Simulation summary

| crystal | system | method | adsorption energy of CO by a learned potential, on a structure that it relaxed and DFT didn't [eV] |
|---|---|---|---|
| spinel AgIn<sub>5</sub>S<sub>8</sub> | (110) slab | learned potential, on a structure that it relaxed and DFT didn't | -0.57 |